Simulation summary

Crystal, Case, Theory, Result
single-silanol-terminated (101) surface of α-cristobalite SiO₂ with a hydroxyl density of 4.9 nm⁻², "etch step (*O)3SiF + CF2(g) → (*O)2SiF-CF2-*O (CF2 inserting into the Si-O back bond), 1.63 nm² cell", r²SCAN+rVV10, Si-C distance at the transition state (a bond that the reaction forms) 1.95 Å; O-C distance at the transition state (a bond that the reaction forms) 1.75 Å; scissile Si–O bond length in the transition structure 1.77 Å
"Si(001)-(2×1):H surface, apart from the reacting sites", "reaction SiH2Cl2(g) → SiH2Cl* + Cl* (dissociative adsorption; SiH2Cl goes to the C atom and Cl to the Si atom) at the two atoms of one dimer (bare Si and bare C), 2.36 nm² cell", r²SCAN+rVV10, TS distance between the Si and C atoms that become bonded 2.87 Å; TS distance between the Cl and Si atoms that become bonded 2.56 Å; d(Si–Cl) at the TS (bond cleaved) 2.13 Å; lower bound on the imaginary frequency of the transition state 72 1/cm